* Hf₅Pd in P2/m, #10: PBEsol+DMFT theoretical energy gap 0.00 eV
* Sc₆RuGa₂ in P6̄2m, #189, (101̄0) face, 6.6-Å-thick slab: HSE theoretical energy gap 0.00 eV
* ZnCd₅Se₃Te₂S in Pm, #6: HSE theoretical energy gap 1.33 eV
* ordered Ba₀.₅Sr₀.₅Po in P4/mmm, #123: HSE12s theoretical energy gap 2.08 eV
* FrLuS₂, (11-20) film, film thickness ~8 Å, plane indexed on the ordered lattice, Rb replacing the outermost Fr atoms: SG4 theoretical energy gap 2.34 eV
* Cd3Se2Te in Imm2: GGA-PBEsol theoretical energy gap 0.39 eV
* Sc2Zr3N4 in P-3m1, (10-10) surface, 5.6 Å film: HSE theoretical energy gap 0.00 eV
* MgSO₄ in I4₁/amd, #141, (110) face, 9.3-Å-thick slab: HISS theoretical energy gap 8.19 eV